r²SCAN gives CoNb2NiSi2 [R-3m] a volume of 15.3 Å³ per atom.
GFN1-xTB (tight binding) predicts that CGe13Si2 [P3m1] ((0001) biaxial strain, ε = -1%) has a density of states within about 0.4 eV of the Fermi level of 0.131 states/eV per atom, an energy relative to the unstrained cell of 2.314 meV/atom and a mean in-plane stress, positive in tension of -1.676 GPa.
DFT-LDA gives 1T-S2W a density of states within about 0.2 eV of the Fermi level of 0.397 states/eV per atom and a mean Fermi velocity of 4.305 10⁵ m/s.
GGA-PBEsol gives CuHg2GaS4 [I-42m] an elastic constant C44 of 31.01 GPa, a Poisson's ratio (Hill average) of 0.357, a longitudinal speed of sound in a polycrystal of 4.026 km/s, a transverse speed of sound in a polycrystal of 1.898 km/s and an elastic Debye temperature of 227.4 K.
GGA-PBEsol predicts that NaMoF6 [Fm-3m] has a computed band gap of 0.00 eV.
PET-OMat-S (machine-learned potential) predicts that Hg4MgS2Se3 [R3m] (remark: without LO-TO splitting) has a highest zone-center phonon of 280 cm⁻¹.
HSE06@PBE gives AuO2Rb [Cmcm] a computed smallest direct gap of 3.670 eV.
GGA-PBEsol predicts that Ge3O8Pb [C2/m] (ε_[010] = -1.6%, uniaxial) has a computed smallest direct gap of 0.487 eV.